Calculated properties

F-terminated m-HfO2(-111) (18.3 F nm⁻²), F atom (bonded to C, and to Hf of the surface) of intact adsorbed hexafluorobutadiene, adsorbed at a surface density of 0.76 × 10¹⁴ per cm²
functional: r2SCAN ΔSCF on r2SCAN+rVV10 geometries
remark: its lab check passed, but had no case like this; the surface is metastable, as it has a lower form
core-level F 1s binding energy (from the vacuum level of the adsorbate-free surface, calibrated to one measured line): 693.47 eV

clean AlN(10-10), F atom (bonded to Al of the surface; the higher in binding energy of 2 such) of reacted hexafluorobutadiene (split into 3 × F (on Al) and C4F3 (on Al and N)), adsorbed at a surface density of 1.08 × 10¹⁴ per cm²
functional: PBEsol ΔSCF on r2SCAN+rVV10 geometries
remark: its lab check passed, but had no case like this; other products may be lower
core-level F 1s binding energy (from the vacuum level of the adsorbate-free surface, calibrated to one measured line): 689.28 eV

fluorinated ZnO(10-10) (wurtzite) with F at 11.9 per nm², surface F atom (bonded to Zn, and to Al of the adsorbate; 0.1 Å below the adsorbate-free surface's top heavy atom) beside reacted AlMe2Cl (split into C2H6Al (on F, O and Zn) and Cl (on Zn)), adsorbed at a surface density of 0.75 × 10¹⁴ per cm²
functional: HSE06 ΔSCF on r2SCAN+rVV10 geometries
remark: its lab check passed, but had no case like this; the surface is metastable, as it has a lower form; other products may be lower
core-level F 1s binding energy (from the vacuum level of the adsorbate-free surface, calibrated to one measured line): 691.92 eV

F–Si(100)(2×1) with one Si–F bond per dimer atom, surface F atom (bonded to Zr of the adsorbate; 0.5 Å above the adsorbate-free surface's top heavy atom) beside reacted ZrCp(NMe2)3 (split into C9H17FN2Zr (with F from the slab, on F) and C2H6N (on Si)), adsorbed at a surface density of 0.85 × 10¹⁴ per cm²
functional: HSE06 ΔSCF on r2SCAN+rVV10 geometries
remark: its lab check passed, but had no case like this; other products may be lower
core-level F 1s binding energy (from the vacuum level of the adsorbate-free surface, calibrated to one measured line): 689.54 eV

hydroxylated monoclinic ZrO2(-111), with 4.5 bridging OH per nm², F atom (bonded to Cl; accepting an H bond from O) of intact adsorbed ClF3, coverage 0.75 per nm²
functional: HSE06 ΔSCF on r2SCAN+rVV10 geometries
remark: its lab check passed, but had no case like this; at best metastable, as a reacted form is lower; less sure, as electrons probably drifted into a level that the hole pulls down
core-level F 1s binding energy (from the vacuum level of the adsorbate-free surface, calibrated to one measured line): 690.04 eV